Calculated properties

Formula	Space group	Theory	Result
RuKP	P4/nmm	r2SCAN meta-GGA	mean atomic volume 28.1 Å³/atom
Y3GaO6	Cmc21	r2SCAN meta-GGA	electron polaron level below the CBM 2.23 eV; self-trapping energy E_ST for electrons 0.46 eV
ZnHg₂O₃(001) surface	Cmc2₁	r2SCAN meta-GGA	surface energy 0.59 J m⁻²
BeCd₄Te₅	I-4	r2SCAN+rVV10	theoretical density 5.74 g cm⁻³; decomposition energy (negative if stable) 11 meV/atom; atomisation energy per atom 2.65 eV/atom